Simulation summary

PrOS [No. 64], (100) face by r2SCAN meta-GGA => γ_surf 0.74 J/m2
V2FeSi [Ama2], (013) surface by r2SCAN meta-GGA => γ_surf 2.59 J/m2